Computed values

| compound | space group | functional | modulus of elasticity (HSE06) [GPa] | elastic shear modulus μ at the HSE06 level [GPa] | B (HSE06) [GPa] | E/ρ [GPa cm³/g] |
|---|---|---|---|---|---|---|
| cubic Mg3VO4 | Pm-3m, #221 | HSE | 305 | 127 | 173 | 74.3 |